First-principles data

| formula | symmetry | system | theory | result |
|---|---|---|---|---|
| TiTa₃C₂ | Pm | - | r2SCAN | computed band gap 0.00 eV |
| Zr3B4S | P63/mmc | - | r2SCAN | phonon-limited resistivity at 300 K along the best direction in r2SCAN 8.90 μΩ cm |
| TaNbNi₆ | Pmm2 | - | r2SCAN | energy of formation -0.31 eV per atom |
| NaNbTe₂ | P6₃/mmc | - | r2SCAN+rVV10 | bulk modulus 52 GPa |
| SrBi₂O₆ | P3̄1m | - | r2SCANh | computed least direct gap 2.86 eV; density 7.00 g/cm³; energy above competing phases 27 meV/atom |
| Cs₃TlCu₄Ge₄Se₁₂ | P4cc | temperature: 300 | Boltzmann equation in PET-MAD, on a structure that the potential relaxed and DFT didn't | share of the lattice thermal conductivity that is tunnelling between modes at 300 K by the Boltzmann equation in a learned potential 60.01 %; share of the heat-carrying phonons' scattering that is by four-phonon collisions at 300 K by the Boltzmann equation in a learned potential 15.3 %; free path beyond which half of the heat is carried at 300 K by the Boltzmann equation in a learned potential 1.7 nm; lattice thermal conductivity along a at 300 K by the Boltzmann equation in a learned potential 0.19 W/(m K); lattice thermal conductivity along b at 300 K by the Boltzmann equation in a learned potential 0.19 W/(m K); lattice thermal conductivity along c at 300 K by the Boltzmann equation in a learned potential 0.58 W/(m K) |
| Ba₂TiTa₂WO₁₂ | P3 | - | r2SCANh | energy of formation -3.13 eV per atom |
| CoAlO2 | R-3m | - | r2SCAN | energy of formation -2.19 eV per atom |